GGA-PBEsol predicts that VIr4Co3 (space group I4/mmm) has an elastic stiffness constant C13 of 215.7 GPa, an elastic stiffness constant C33 of 465.2 GPa, an elastic stiffness constant C44 of 226.5 GPa, a maximum local spin moment of 0.797 μB, an isotropic Poisson ratio (VRH) of 0.237 and a longitudinal wave speed cL in a polycrystal of 5.614 km s⁻¹.